Computed values

α-Al2O3 (space group R-3c, rhombohedral), complex of a Ge dopant on an Al site and a Zr dopant on an Al site (GeAl–ZrAl), charge +1, spin 1/2, about C3 symmetry, nucleus: O with 2 Al at 1.82 to 1.83 Å and 1 Zr at 2.08 Å, 2.34 Å from the atom with the most spin, mean of 3 alike | DD-PBE0 on HSE06 geometries (remark: this charge is never the stable one; the sign means little, as η is near 1) | quadrupole coupling eQVzz/h of ¹⁷O: -2.58 MHz
ferroelectric orthorhombic HfO2, complex of an Al dopant on a Hf site and a N dopant on an O site (AlHf–NO), charge +1, spin 1/2, on the O site with 3 Hf at a mean 2.10 Å, about C1 symmetry, nucleus: O with 3 Hf at 2.03 to 2.13 Å, 2.59 Å from the atom with the most spin | r2SCAN on HSE06 geometries (remark: the electron may be partly the host's own) | quadrupole coupling eQVzz/h of ¹⁷O: 1.61 MHz | net spin on the atom (in its Voronoi cell): 0.034 electrons
tetragonal HfSiO4 (space group I41/amd, tetragonal), Ti dopant on a Hf site (TiHf), charge -1, spin 1/2, about D2d symmetry, nucleus: O with 1 Si at 1.61 Å, 1 Ti at 2.12 Å and 1 Hf at 2.20 Å, 2.12 Å from the atom with the most spin, mean of 4 alike | r2SCAN on HSE06 geometries | quadrupole coupling eQVzz/h of ¹⁷O: 2.82 MHz | net spin on the atom (in its Voronoi cell): 0.018 electrons